Simulation summary

Experiment gives Zn2SiO4 (R-3) a band gap of 5.4 eV (willemite). an optimally tuned hybrid with spin-orbit coupling predicts that alpha-Zn2SiO4 has a calculated E_gap of 6.5 eV.
hybrid DFT (HSE06) predicts that Bi8ReAs7S24 [P1, #1] has a calculated E_gap of 1.0 eV.
hybrid DFT (HSE06) predicts that In2O(PO4) [P-1, #2] has a calculated E_gap of 3.3 eV.
hybrid DFT (HSE06) predicts that ScSeS [P-1, #2] has a calculated E_gap of 1.8 eV.
DD-r²SCANH with spin-orbit coupling predicts that CuAl5S8 thiospinel has a calculated E_gap of 2.8 eV.
DFT (r2SCAN) predicts that Ca3Ga3Al [C2/m] has a calculated E_gap of 0.0 eV.
hybrid DFT (HSE06) predicts that La3BiO7 [Cmcm, #63] has a calculated E_gap of 2.8 eV.
hybrid DFT (HSE06) gives Ba2LuBiO6 [R-3] a calculated E_gap of 3.5 eV.
DFT (r2SCAN) predicts that TiGaAl2 [P4/mmm, #123] has a calculated E_gap of 0.0 eV.
DD-r²SCANH with spin-orbit coupling gives BiTeO4 [Cc, #9] a calculated E_gap of 4.2 eV.
hybrid DFT (HSE06) gives Ca3PI3 [I4132, #214] a calculated E_gap of 3.0 eV.
hybrid DFT (HSE06) predicts that La2Mn6Rh7SbO24 [P-1] has a calculated E_gap of 0.6 eV.
hybrid DFT (HSE06) gives AgCdInS3 [Cm] a calculated E_gap of 1.2 eV.
DFT (r2SCAN) predicts that ZnAlPS [R3m, #160] has a calculated E_gap of 1.1 eV.
hybrid DFT (HSE06) gives Ga2SnO4 [P-62c, #190] a calculated E_gap of 3.4 eV.
r²SCANh gives Y3CuSiS7 [P63] a calculated E_gap of 2.7 eV.
hybrid DFT (HSE06) gives Ce2InO2 [I4/mmm, #139] a calculated E_gap of 0.1 eV.
DD-RSH-CAM with spin-orbit coupling predicts that Mg2Sn2As3P [C2, #5] has a calculated E_gap of 1.6 eV.
HSEsol predicts that Cu8Mg4Ge4Te15S [Cm, #8] has a calculated E_gap of 1.0 eV.
hybrid DFT (HSE06) gives HgInGaO4 [Imma, #74] a calculated E_gap of 1.7 eV.
hybrid DFT (HSE06) gives Li2Ba2Se3 [R-3m, #166] a calculated E_gap of 3.1 eV.
HSE06+D3 gives Ag2MgSiS4 [I-42m, #121] a calculated E_gap of 2.8 eV.
When Mg2GeO4 (spinel, Fd-3m) is measured, the optical gap is 5.1 eV (film, spectroscopic ellipsometry). DD-RSH-CAM with spin-orbit coupling gives Mg2GeO4 [Pnma, #62] a calculated E_gap of 7.6 eV.
DFT (r2SCAN) predicts that Cr3Ni7 [C2/m, #12] has a calculated E_gap of 0.0 eV.